| Compound | Space group | Case | Method | Remark | Result | observed |
|---|---|---|---|---|---|---|
| cubic Co3N4 | Fd-3m | - | DFT-PBEsol | - | electronic DOS in a window of about ±0.4 eV centered on the Fermi energy 0.767 states/eV per atom | - |
| NbW3SSe7 | P3m1 | +1% uniaxial strain along [1-100] | GFN1-xTB (tight binding) | - | cell volume per atom 18 A^3/atom | - |
| anatase TiO2 | - | - | revPBE | doubtful: it includes the strain energy of another functional's geometry | ΔEf -2.9 eV per atom | formation enthalpy = -939.7 kJ/mol, or -3.246 eV/atom (anatase, 298 K) |
| trigonal ordered ZnS0.5Se0.5 | P3m1 | uniaxially strained by +1.5% along [11-20] | Stillinger-Weber (force field) | - | lowest ω_opt(Γ) (< 0 if imaginary) 97.40 cm^-1 | - |
| tetragonal CdAl2Te4 | I-4 | at 4 GPa | DFT-PBEsol | - | hole effective mass (harmonic mean over directions) 0.249 m₀ | - |
| tetragonal Hf2PtCu | P4/mmm | - | DFT-PBE | without LO-TO splitting | highest Γ-point phonon frequency 155 cm^-1 | - |
| Ruddlesden-Popper Sr2ZrO4 | I4/mmm | -3% biaxial strain in the (001) plane | BLYP | - | hole effective mass (harmonic mean over directions) 1.473 m₀; strain energy per atom 22.57 meV/atom; mean biaxial stress (tension positive) -7.928 GPa | - |
| trigonal Li2CaSiO4 | P3121 | uniaxially strained by -1.2% along [0001] | HSE06@PBE | - | calculated direct band gap 6.923 eV | - |
| W2GeSi3 | Cmmm | - | PET-OMAD-S (machine-learned potential) | - | cell volume per atom 14 A^3/atom | - |
| tetragonal ordered Si0.5Ge0.5 | I-4m2 | - | DFT (LDA) | - | ΔEf 0.3 eV per atom | - |
| trigonal Hf2TiSe4Te2 | P3m1 | - | PBE+D3(BJ) | - | cell volume per atom 25 A^3/atom | - |
| monoclinic ordered In0.25Ga0.75As0.5Sb0.5 | Pm | -1% isotropic strain within the (001) plane | revPBE | - | calculated band gap 0.0 eV | - |
| Nb4AlC3 | P63/mmc | - | DFT-PBEsol | - | cell volume per atom 13 A^3/atom | - |
| trigonal ordered Mg0.5Zn0.5S0.5Se0.5 | P3m1 | -1.2% isotropic strain within the (0001) plane | DFT-PBEsol | - | CBM effective mass 0.15 m₀ | - |
| LiScHf2O6 | Pmm2 | - | DFT-PBEsol | - | CBM effective mass 0.73 m₀ | - |
| tetragonal GeSi2 | I-4m2 | uniaxially strained by +2% along [001] | DFT-PBEsol | - | CBM effective mass 0.27 m₀ | - |